DFT results

bare Co(0001), surface Co atom (bonded to 9 Co, and to Al of the adsorbate; 0.1 Å above the adsorbate-free surface's top heavy atom; one of 2 alike) beside intact adsorbed AlEt3, coverage 1.19 per nm² by r2SCAN on r2SCAN+rVV10 geometries (remark: partly dissociated, with a bond stretched by over 18%; at best metastable, as a reacted form is lower) → ground-state Bader charge of Co -0.04 e, atoms-in-molecules (AIM) charge on Co with the core vacancy present and its charge counted -0.10 e, m_spin at the Co site (ground state) 1.78 μ_B, local spin moment of Co in the presence of the core hole 0.48 μ_B, difference between the highest and lowest initial-state Co 2p3/2 shifts of like atoms 0.06 eV